Simulation summary

- LiSiSb in F-43m, cubic: DFT (r2SCAN) total magnetic moment per atom 0.00 μB per atom
- LuTcMnAl in F-43m: DFT (PBE) total magnetic moment per atom 0.00 μB per atom
- ScCo2B2 in I4/mmm, tetragonal: DFT (PBE) total magnetic moment per atom 0.00 μB per atom
- GeAs2Te2 in P21/m, monoclinic: DFT (r2SCAN) total magnetic moment per atom 0.00 μB per atom